Simulation summary

AgCuHgGeTe4 (space group I-4), point defect Ga_Ge, 1 of 4 replaced | DFT (r2SCAN) | cell parameter a: 6.289 angstrom | c lattice constant: 12.26 angstrom | mean dopant–neighbour distance over the 4 closest atoms: 2.636 angstrom | ΔV/V (per-atom volumes): -0.334 %